Compound & Symmetry & Case & Theory & Remark & Result & expt. \\
\hline
ZnSiO₃ ilmenite & - & - & DFT-r2SCAN & - & lowest Γ-point phonon frequency excluding acoustic modes (imaginary reported as negative) 147.6 cm^-1; average ε_∞ 3.539; static refractive index n(0) averaged over directions 1.881; Δn (n_e − n_o) 0.025 & ZnSiO3 (amorphous): refractive index 1.65 (at 589 nm) \\
Cd3Zn2Se3STe & Cm & - & DFT-PBEsol & - & lowest Γ-point phonon frequency excluding acoustic modes (imaginary reported as negative) 31.16 cm^-1 & - \\
monoclinic BiSb₃Se₆ & Cm, no. 8 & - & rVV10 & - & lowest Γ-point phonon frequency excluding acoustic modes (imaginary reported as negative) 41.06 cm^-1 & - \\
MgTi2O4 & Fd-3m & +3% biaxial strain in the (110) plane & DFT-PBEsol & - & lowest Γ-point phonon frequency excluding acoustic modes (imaginary reported as negative) 174.4 cm^-1 & - \\
tetragonal Sc₂HfAu & P4/mmm, no. 123 & - & DFT-HSE06 & - & lowest Γ-point phonon frequency excluding acoustic modes (imaginary reported as negative) 80.29 cm^-1 & - \\
Si5GeSn4 & I-4m2 & at 8 GPa & DFT-PBEsol & - & lowest Γ-point phonon frequency excluding acoustic modes (imaginary reported as negative) 37.98 cm^-1 & - \\
orthorhombic AgHS & Aem2, no. 39 & - & HSE06+D3(BJ) & doubtful: it relaxed to a cell whose proportions differ from the given one's by over 8% & lowest Γ-point phonon frequency excluding acoustic modes (imaginary reported as negative) 40.13 cm^-1 & - \\
full-Heusler TiCo₂Si & - & - & DFT-PBEsol & - & lowest Γ-point phonon frequency excluding acoustic modes (imaginary reported as negative) 225.0 cm^-1 & - \\